Compound; Space group; Method; Lattice parameter along the a axis [angstrom]; Unit-cell edge length c [angstrom]; Crystallographic density Dx [g/cc]; Mean nearest-neighbour (NN) spacing [angstrom]
trigonal NiCoRuSi6; P3m1, No. 156; PBE; 3.839; 9.693; 5.198; 2.333